Calculated properties

crystal & space group & functional & Debye temperature from elastic wave velocities [K] \\
\hline
AgInSnSe4 & Imma, no. 74 & PET-OMAD-S (machine-learned potential) & 188.3 \\
Ba4Au3 & C2/m, no. 12 & HSE & 108.6 \\
Cu4Ni2InSn & Imma, no. 74 & PET-OMat-S (machine-learned potential) & 283.1 \\
Y2InP & R-3m, no. 166 & GGA-PBEsol & 271.2 \\